| compound | symmetry | theory | density of electronic states g(E) within roughly 0.4 eV on either side of the Fermi level [states/eV per atom] | spin polarization P close to the Fermi level [%] | highest spin moment of any atom [μ_B] |
|---|---|---|---|---|---|
| Sr2FeMoO6 | I4/mmm | PBEsol | 0.210 | -72.00 | 3.679 |